Simulation summary

oxygen atom occupying an interstitial hole at the (011) twin grain boundary in MnP-type NiSi, energetically preferred site, 0.66 nm² of boundary area per solute atom
functional: DFT (r2SCAN)
nearest Si neighbour distance from the O solute: 1.64 angstrom
nearest Ni neighbour distance from the O solute: 1.96 angstrom
net atomic charge of the O solute (Bader): -1.43 e
volume of the Voronoi polyhedron around the O solute: 9.8 Å^3